crystal & symmetry & case & functional & remark & result \\
\hline
indium gallium zinc oxide & R3m, no. 160 & Zr substituting for Ga, ordered model, charge +1, no free-carrier scattering, 1e20 defects/cm³, averaged over directions & PBEsol (partly with r²SCAN force constants) + T-matrix and Boltzmann transport & the same calculation in r2SCAN missed its lab check on dopants that give free carriers; the defect's scattering is probably a little low; the real, disordered material conducts heat much less well; probably a little high, from the phonon mesh & lattice thermal conductivity reduction at 300 K 5.1 %; 300 K thermal resistivity rise due to defects 2.3 m K/kW \\
silanol-terminated SiO$_{2}$ (α-cristobalite, (101) face) with 4.9 single ≡Si–OH sites per nm² & - & C atom (in C9H27N3Sn; bonded to H, 2 C and Sn) of reacted Sn(iPr)(NMe2)3 (turned into C9H27N3Sn (with H2 from the slab, on O)), coverage 0.61 per nm² & r²SCAN ΔSCF on r²SCAN+rVV10 geometries & not checked against measurements; other products may be lower & core-level C 1s binding-energy shift (relative to C bonded to H, 2 C and Sn in gaseous Sn(iPr)(NMe2)3) 0.48 eV; initial-state part of the C 1s shift (relative to C bonded to H, 2 C and Sn in gaseous Sn(iPr)(NMe2)3) 1.08 eV; final-state (screening) part of the C 1s shift (relative to C bonded to H, 2 C and Sn in gaseous Sn(iPr)(NMe2)3) -0.60 eV \\